Compound, Symmetry, Case, Functional, Change in volume [%]
Zn2Mg3S3Se2, "R3m, #160", at p = 2 GPa, r2SCAN meta-GGA, -3.001
scheelite-type ZrGeO4, -, at p = 5 GPa, DFT (PBEsol), -2.121
Pd3Sc2Mg, "P4/mmm, #123", at p = 2.5 GPa, r2SCAN meta-GGA, -2.106
CrBaF6, "R-3m, #166", at p = 4 GPa, r2SCAN meta-GGA, -5.451